Computed values

Q: What does vdW-DF3-opt2 give for a (10-10)-oriented NaIrS2 surface (P-3m1, no. 164) (12.6 Å slab)?
A: The γ_surf is 1.01 J m-2.

Task: estimate the DFT-HSE06 result for the (110) surface of La3ZnIn2 (P4/mmm) (5.3 Å film) (remark: doubtful: it includes the strain energy of another functional's geometry).
Answer: γ_surf 0.83 J m-2

Q: What does BEEF-vdW give for a (001)-oriented Pt2AuZn6 surface (C2/m, no. 12) (15.7 Å slab) (remark: doubtful: it includes the strain energy of another functional's geometry)?
A: The γ_surf is 0.96 J m-2.

Q: What does mBEEF give for a (110)-oriented Y3Co2Zn surface (P4/mmm, no. 123) (4.7 Å slab) (remark: doubtful: it includes the strain energy of another functional's geometry)?
A: The γ_surf is 1.23 J m-2.

Q: What does r²SCAN+SOC give for a (010)-oriented Ca3Ga2Ge4 surface (C2/m, no. 12) (8.2 Å slab) (remark: doubtful: it includes the strain energy of another functional's geometry)?
A: The γ_surf is 0.90 J m-2.

Q: What does DFT (LDA) give for a (11-20)-oriented SrAuAs surface (P6_3/mmc, no. 194) (4.5 Å slab) (remark: doubtful: it includes the strain energy of another functional's geometry)?
A: The γ_surf is 1.06 J m-2.

Q: What does DFT-r2SCAN give for a (001)-oriented LaYBi surface (I4/mmm, no. 139) (8.9 Å slab)?
A: The γ_surf is 0.76 J m-2.

Task: estimate the PET-OMAD-S (machine-learned potential) result for a (110)-oriented Zr2NbIn surface (P4/mmm, no. 123) (7.5 Å slab).
Answer: γ_surf 1.63 J m-2

Q: What does SevenNet-l3i5 (machine-learned potential) give for a (001)-oriented La2CrO6 surface (C2/c, no. 15) (4.0 Å slab)?
A: The γ_surf is 0.59 J m-2.

Task: estimate the DFT-PBEsol result for a (001)-oriented PtGeSb surface (P2_1/c, no. 14) (11.7 Å slab).
Answer: γ_surf 0.98 J m-2

Task: estimate the DFT-r2SCAN result for a (100)-oriented FeCo4Ge surface (C2/m, no. 12) (14.9 Å slab) (remark: doubtful: it includes the strain energy of another functional's geometry).
Answer: γ_surf 2.35 J m-2

Task: estimate the DFT-HSE06 result for a (101)-oriented ScTi2Ga4 surface (I4/mmm, no. 139) (12.5 Å slab) (remark: doubtful: it includes the strain energy of another functional's geometry).
Answer: γ_surf 1.57 J m-2

Q: What does DFT-PBEsol give for a (110)-oriented Mo4Cr5 surface (I4/mmm, no. 139) (18.9 Å slab)?
A: The γ_surf is 2.99 J m-2.

Task: estimate the DFT-r2SCAN result for a (100)-oriented V5W2Cr surface (I4/mmm, no. 139) (10.6 Å slab).
Answer: γ_surf 2.95 J m-2

Q: What does DFT-HSE06 give for a (11-20)-oriented La2BiS surface (R-3m, no. 166) (10.9 Å slab) (remark: doubtful: it includes the strain energy of another functional's geometry)?
A: The γ_surf is 0.84 J m-2.

Task: estimate the DFT-PBEsol result for a (11-20)-oriented Sc3HfC2Sb2 surface (P3m1, no. 156) (6.7 Å slab).
Answer: γ_surf 1.63 J m-2

Q: What does DFT-HSE06 give for the (001) surface of Sr3ZnIn (Cmcm) (11.3 Å film) (remark: doubtful: it includes the strain energy of another functional's geometry)?
A: The γ_surf is 0.48 J m-2.

Task: estimate the DFT-r2SCAN result for the (001) surface of YTiF6 (Fm-3m) (4.1 Å film) (remark: doubtful: the reference from which the result counts may be unsound).
Answer: γ_surf 0.65 J m-2

Task: estimate the MACE-MPA-0 (machine-learned potential) result for a (10-10)-oriented MgScGa surface (P-62m, no. 189) (12.0 Å slab).
Answer: γ_surf 1.29 J m-2

Task: estimate the MACE-MPA-0 (machine-learned potential) result for a (001)-oriented Sr2Sn surface (Pnma, no. 62) (10.0 Å slab).
Answer: γ_surf 0.44 J m-2

Task: estimate the DFT-PBEsol result for the (11-20) surface of Ba2PdGe (R3m) (4.5 Å film).
Answer: γ_surf 0.60 J m-2

Task: estimate the DFT-PBEsol result for the (11-20) surface of PdAu2 (R-3m) (7.1 Å film).
Answer: γ_surf 1.48 J m-2

Task: estimate the vdW-DF-cx result for a (100)-oriented MgHf2Ni2 surface (P4/mbm, no. 127) (7.2 Å slab) (remark: doubtful: it includes the strain energy of another functional's geometry).
Answer: γ_surf 2.19 J m-2

Task: estimate the DFT-r2SCAN result for the (100) surface of In3Ga2P5 (Imm2) (8.0 Å film).
Answer: γ_surf 0.75 J m-2

Q: What does MACE-MPA-0 (machine-learned potential) give for the (100) surface of WMo10 (C2/m) (4.8 Å film)?
A: The γ_surf is 2.85 J m-2.

Q: What does DFT-r2SCAN give for a (001)-oriented RhBiSe surface (P2_13, no. 198) (12.6 Å slab)?
A: The γ_surf is 0.84 J m-2.

Q: What does DFT-r2SCAN give for a (001)-oriented WRh3 surface (Pmmn, no. 59) (9.5 Å slab)?
A: The γ_surf is 2.63 J m-2.

Q: What does DFT-r2SCAN give for a (100)-oriented TaNb7 surface (I4/mmm, no. 139) (9.2 Å slab)?
A: The γ_surf is 2.26 J m-2.

Q: What does DFT-PBEsol give for the (001) surface of MgHf2S4 (C2/m) (11.0 Å film)?
A: The γ_surf is 1.72 J m-2.

Q: What does MACE-MPA-0 (machine-learned potential) give for a (100)-oriented ScZr2Co surface (Pnma, no. 62) (9.2 Å slab)?
A: The γ_surf is 1.68 J m-2.

Task: estimate the DFT-r2SCAN result for the (110) surface of MoCu4 (I4/mmm) (3.6 Å film).
Answer: γ_surf 1.90 J m-2

Task: estimate the DFT-PBEsol result for a (10-11)-oriented Cu7In6 surface (R-3m, no. 166) (4.4 Å slab).
Answer: γ_surf 0.93 J m-2